Computed values

[BEEF-vdW] Sn3PdSr (space group I4mm), Ba incorporated on the Sr sublattice, substitution level 1/5: density of states N(E) averaged over approximately EF ± 0.4 eV = 0.336 states/eV per atom
[HSE] CaAuGa6 (space group P4/mmm), Cu substituting for Au, 1 in 4: density of states N(E) averaged over approximately EF ± 0.4 eV = 0.244 states/eV per atom